Sn substituting for Rh at the Σ3 (112)[1-10] symmetric tilt grain boundary in CsCl-type RhAl, substituting for Rh 1.4 Å from the boundary plane, one solute atom per 0.87 nm² | r2SCAN (remark: not checked against measurements) | energy change on moving the solute from a substitutional site in bulk RhAl to the segregation site -1.78 eV